DFT results

Ti2Mg5Si2C (P-3m1, trigonal)
functional: DFT (r2SCAN)
calculated E_gap: 0.00 eV